| formula | symmetry | system | theory | result |
|---|---|---|---|---|
| Ba2HgSb2 | Cmc21 | neutral Hg vacancy, 30-atom cell | HSE | computed E_gap (HOMO-LUMO) 0.000 eV |
| Y8CN3 | No. 166 | neutral Y_i, 48 atoms/cell | optB88-vdW | electronic density of states near the Fermi level (within about 0.4 eV) 0.731 states/eV per atom |